The etch step (*Si)2(*SiH)GeH + H2O(g) → (*Si)(*SiH)GeH(OH) + *SiH (H2O breaking the Ge-Si back bond) on Si$_{0.5}$Ge$_{0.5}$(100)-(2×1), with one H on each dimer atom (at a site where one Ge atom starts bonded to H at 1.54, Si at 2.40, Si at 2.41, Si at 2.44 Å, 1.22 nm² cell) was studied in r2SCAN+rVV10 (remark: one random arrangement of the alloy), where its Ge-O separation at the saddle point (bond formed in the reaction) equals 1.97 angstrom, its Si-H separation at the saddle point (bond formed in the reaction) equals 1.94 angstrom, its oxygen-hydrogen distance in the transition-state geometry, for the bond that breaks equals 1.10 angstrom, its germanium-silicon distance in the transition-state geometry, for the bond that breaks equals 3.42 angstrom and its minimum possible magnitude of the TS imaginary frequency equals 175 cm⁻¹. Within r2SCAN+rVV10, the etch step (*Ge)3GeH + H2O(g) + H2O(g) → (*Ge)3Ge(OH) + H2(g) + H2O(g) (H2O replacing H, with a second H2O as the proton's relay) on Ge(111) with a monolayer of H (one on each outermost Ge atom) (1.25 nm² cell) is found to have a Ge-O distance at the transition state (a bond that the reaction forms) of 1.96 Å, a O-H distance at the transition state (a bond that the reaction forms) of 1.13 Å, a H-H distance at the transition state (a bond that the reaction forms) of 1.08 Å, a O-H distance at the transition state (a bond that the reaction breaks, shorter of two) of 1.17 Å, a O-H distance at the transition state (a bond that the reaction breaks, longer of two) of 1.30 Å and a germanium–hydrogen separation in the transition state for the bond that breaks of 1.83 angstrom. The etch step (*Si)GeBr3 + H2O(g) → *SiH + GeBr3(OH)(g) (H2O breaking the last Ge-Si back bond) on Si(111) with a monolayer of H (one on each outermost Si atom) (1.15 nm² cell) was studied in r2SCAN+rVV10, where its Ge-O distance at the transition state (a bond that the reaction forms) equals 1.94 Å, its Si-H distance at the transition state (a bond that the reaction forms) equals 1.98 Å, its oxygen–hydrogen separation in the transition state for the bond that breaks equals 1.09 angstrom, its germanium–silicon separation in the transition state for the bond that breaks equals 3.53 angstrom and its lower bound on the magnitude of the TS imaginary frequency equals 387 cm⁻¹.